First-principles data

cubic manganese nitrate (Pa-3, no. 205)
functional: r²SCAN+U
highest phonon frequency: 1481 cm-1
mean phonon frequency: 550 cm-1
Debye temperature of the mean phonon frequency: 1056 K
widest phonon gap: 453 cm-1
zero point energy: 102.4 meV/atom
isochoric specific heat at 298 K: 0.781 J/(g K)

rhombohedral CrMo2S4Se2 (R3m, no. 160)
functional: r²SCAN+rVV10
remark: may be too low, without LO-TO splitting
highest phonon frequency: 467 cm-1

tetragonal Cl2In2O5Ra3 (I4/mmm, no. 139)
functional: r²SCAN
highest phonon frequency: 712 cm-1
highest longitudinal phonon frequency at gamma: 712 cm-1
mean phonon frequency: 209 cm-1
Debye temperature of the mean phonon frequency: 401 K
widest phonon gap: 87 cm-1
zero point energy: 38.9 meV/atom

triclinic Ga2MnS3Se (P1, no. 1)
functional: r²SCAN
highest phonon frequency: 375 cm-1
highest longitudinal phonon frequency at gamma: 375 cm-1
mean phonon frequency: 206 cm-1
Debye temperature of the mean phonon frequency: 395 K
widest phonon gap: 30 cm-1
zero point energy: 38.3 meV/atom